Computed values

Crystal; Space group; Functional; Density [g/cm³]; Energy above competing phases [meV/atom]; experimental value
FeTiO3F; P41; r2SCAN+U; 4.37; 20; FeTiO3F (rutile, P42/mnm): density 4.39 g/cm³ (X-ray density, X-ray cell)